First-principles data

Formula & Space group & Case & Method & Result \\
\hline
Fe$_{2}$Pd$_{7}$ & C2/m & (31-2) surface & DFT (r2SCAN) & E$_{vac}$ − E$_{F}$ 4.87 eV \\
LiSr$_{2}$CuAs$_{2}$ & Pmmn & - & DFT (r2SCAN) & ε$_{∞}$ (r2SCAN) 9.17 \\
LiAl4Sb4I & Pmn21 & - & r2SCAN+rVV10 & cell volume per atom 29.7 Å3/atom \\
LuV$_{31}$C$_{31}$H & I4mm & - & DFT (r2SCAN) & theoretical density 6.11 g cm⁻³; signed distance to the hull of all other phases (positive above) 87 meV/atom; cohesive energy 6.58 eV atom⁻¹; electronic density of states at the Fermi level N(E$_{F}$) 0.53 per eV per atom \\
Co$_{15}$Ni$_{3}$Pb & P-3 & - & DFT (r2SCAN) & surface energy weighted by Wulff facet area fractions 0.70 J/m²; percentage of total facet area from the dominant form in the equilibrium morphology 79 %; elongation of the equilibrium crystal habit 1 \\
MgMnAuTe6 & Pca21 & - & DFT (r2SCAN) & ΔH$_{f}$ -0.34 eV atom⁻¹ \\
HfTiO$_{4}$ & P2/c & (111) surface & r2SCAN+U & IP 7.38 eV \\
K$_{2}$NaTlSn$_{2}$O$_{6}$ & Cm & - & hybrid DFT (HSE06) & theoretical bandgap energy 3.50 eV \\